{"formula": "PbSe", "sg": "Fm-3m", "case": "on the lattice of PbS", "xc": "DFT-PBEsol", "speed of sound (longitudinal, polycrystalline) [km s⁻¹]": 3.749, "shear sound speed (polycrystalline) [km s⁻¹]": 1.978, "θD from the mean sound velocity [K]": 223.3, "measured": "unstrained PbSe (Fm-3m): longitudinal speed of sound 3200 m/s (300 K, ultrasonic pulse-echo), Debye temperature 138 K (200 K, calorimetric); unstrained PbSe (NaCl type, Fm-3m): transverse speed of sound 1760 m/s"}
{"formula": "CsCl-type TaMo", "xc": "MACE-MPA-0 (machine-learned potential)", "speed of sound (longitudinal, polycrystalline) [km s⁻¹]": 5.243, "shear sound speed (polycrystalline) [km s⁻¹]": 2.384, "θD from the mean sound velocity [K]": 311.8}
{"formula": "rock-salt InN", "case": "on the lattice of ZrN", "xc": "DFT-PBE", "speed of sound (longitudinal, polycrystalline) [km s⁻¹]": 6.562, "shear sound speed (polycrystalline) [km s⁻¹]": 3.666, "θD from the mean sound velocity [K]": 528.7, "measured": "unstrained InN (wurtzite, P63mc): Debye temperature 660 K (calorimetric, calorimetry)"}
{"formula": "β-HgS", "xc": "PET-MAD-S 1.6+D3(BJ) (machine-learned potential)", "speed of sound (longitudinal, polycrystalline) [km s⁻¹]": 3.063, "shear sound speed (polycrystalline) [km s⁻¹]": 1.181, "θD from the mean sound velocity [K]": 135.0, "measured": "HgS (cinnabar, P3121): longitudinal speed of sound 2.4 km/s, transverse speed of sound 1.27 km/s; HgS (phase not stated): Debye temperature 152 K (calorimetric, extrapolated to 0 K)"}